| Formula | System | Theory | Remark | E$_{seg}$ relative to a substitutional site in bulk IrAl (negative if bound) [eV] |
|---|---|---|---|---|
| S substituting for Ir at the Σ3 (111)[1$\bar{1}$0] symmetric tilt grain boundary in IrAl with the CsCl structure | Ir-site substitution at the loosest site, GB area per solute 0.62 nm² | r2SCAN | not checked against measurements; the solute relaxes over 1 Å off that site | -2.57 |